Simulation summary

Task: estimate the RPBE result for regular Al-O bond near the a-Al2O3/a-InGaZnO4 interface (0.1 Å into the amorphous InGaZnO4 from interface 1, total charge 0, reaction: Al-O + H2 → Al-H + H-O) (remark: one path at one site in one model; the bonds that change differ from those named; not checked against measurements).
Answer: E_IS relative to neutral site + H2(g) 0.94 eV and final-state energy relative to the isolated neutral site and gas-phase H2 2.45 eV

Q: What does HISS give for regular Hf-O bond near the a-HfO2/a-In2O3 interface (2.0 Å into the amorphous HfO2 from interface 1, total charge 0, reaction: Hf-O + H2 → Hf-H + H-O) (remark: one path at one site in one model; an end point may not be fully relaxed; not checked against measurements)?
A: The E_IS relative to neutral site + H2(g) is 0.51 eV.

Task: estimate the HISS result for O vacancy close to the Si(001)/Si4O5N2 interface (1.9 Å into the amorphous Si4O5N2 from interface 1, total charge 0, reaction: Si-Si + H2 → Si-H + H-Si) (remark: one path at one site in one model; not checked against measurements).
Answer: E_IS relative to neutral site + H2(g) 0.38 eV, apparent activation energy relative to the separated neutral site and gas-phase H2 2.38 eV and final-state energy relative to the isolated neutral site and gas-phase H2 0.02 eV

Q: What does r2SCAN give for regular Zn-O bond near the a-HfO2/a-InGaZn4O7 interface (0.2 Å into the amorphous HfO2 from interface 1, total charge 0, reaction: Zn-O + H2 → Zn-H + H-O) (remark: one path at one site in one model; an end point may not be fully relaxed; the reactants have a lower arrangement; not checked against measurements)?
A: The E_IS relative to neutral site + H2(g) is 1.94 eV.

Q: What does r²SCAN+rVV10 give for an O vacancy near the interface of amorphous Al2O3 on amorphous InGaZn4O7 (1.4 Å into the amorphous InGaZn4O7 from interface 2, total charge 0, reaction: the O vacancy + H2 → 2 H on its cations) (remark: one path at one site in one model; the reactants have a lower arrangement; not checked against measurements)?
A: The E_IS relative to neutral site + H2(g) is 0.75 eV.

Q: What does r²SCAN+rVV10 give for regular Zn-O bond near the a-HfO2/a-InGa3Zn2O8 interface (0.3 Å into the amorphous HfO2 from interface 1, total charge 0, reaction: Zn-O + H2 → Zn-H + H-O) (remark: one path at one site in one model; the bonds that change differ from those named; not checked against measurements)?
A: The E_IS relative to neutral site + H2(g) is 0.57 eV and the apparent activation energy relative to the separated neutral site and gas-phase H2 is 0.63 eV.

Q: What does r2SCAN give for a regular Hf-O bond near the interface of amorphous HfO2 on amorphous In3GaZn2O8 (1.7 Å into the amorphous HfO2 from interface 2, total charge 0, reaction: Hf-O + H2 → Hf-H + H-O) (remark: one path at one site in one model; not checked against measurements)?
A: The E_IS relative to neutral site + H2(g) is 0.85 eV, the apparent activation energy relative to the separated neutral site and gas-phase H2 is 1.99 eV and the final-state energy relative to the isolated neutral site and gas-phase H2 is 1.50 eV.

Q: What does RPBE give for oxygen vacancy near the a-Al2O3/a-InGa3Zn2O8 interface (1.3 Å into the amorphous Al2O3 from interface 2, total charge 0, reaction: the O vacancy + H2 → 2 H on its cations) (remark: one path at one site in one model; not checked against measurements)?
A: The E_IS relative to neutral site + H2(g) is 1.44 eV, the apparent activation energy relative to the separated neutral site and gas-phase H2 is 1.69 eV and the final-state energy relative to the isolated neutral site and gas-phase H2 is 0.45 eV.

Q: What does HSE06 give for regular Ga-O bond near the a-Al2O3/a-In3GaZn2O8 interface (0.4 Å into the amorphous Al2O3 from interface 1, total charge 0, reaction: Ga-O + H2 → Ga-H + H-O) (remark: one path at one site in one model; not checked against measurements)?
A: The E_IS relative to neutral site + H2(g) is 0.39 eV, the apparent activation energy relative to the separated neutral site and gas-phase H2 is 1.78 eV and the final-state energy relative to the isolated neutral site and gas-phase H2 is 1.53 eV.